Computed values

r2SCAN predicts that La2NbIr4Si3 (P-4m2) has a cell volume per atom of 18.3 Å³/atom.
r2SCAN predicts that CaCu6Sn2 (P4/mmm) has a cell volume per atom of 16.9 Å³/atom.